First-principles data

When YZrAl4 [F-43m] is calculated with r²SCAN, the real part of the dielectric constant at a wavelength of 633 nm is 6.8 and the imaginary part of the dielectric function at 633 nm is 36.
We ran r²SCAN on FeRh4Zn2Sn [P4/mmm] and found that its lightness (L*) is 79, its color coordinate a* is 1, its b* coordinate in CIELAB colour space is -3 and its CIELAB chroma C* is 3.
When Rb2NpPu2S6 [C2/m] is calculated with r2SCAN+rVV10, the formation energy from the elements is -1.9 eV atom⁻¹.
When Sr2Co2Si2C [C2/m, No. 12] is calculated with r²SCAN, the average volume of strontium atoms by Bader partitioning is 18.5 Å³, the average volume of cobalt atoms by Bader partitioning is 15.5 Å³, the average volume of silicon atoms by Bader partitioning is 23.2 Å³ and the average volume of carbon atoms by Bader partitioning is 14.3 Å³.